First-principles data

[rev-vdW-DF2] O* on Ir(111) with 7.4 pre-adsorbed O* per nm², A = 1.61 nm²: smallest bond length between O of the adsorbate and Ir of the surface = 2.02 Å